tetragonal Pt2SrZr2 (space group I4/mmm) / DFT-PBEsol / elastic modulus C33: 138.4 GPa / elastic modulus C44: 34.25 GPa / direction-averaged Drude plasma frequency: 3.488 eV / Drude ħω_p (ab-plane component): 3.714 eV / Drude plasma frequency for light polarized along c: 2.985 eV / directionally averaged resistivity–mean free path product: 18.65 10⁻¹⁶ Ω m²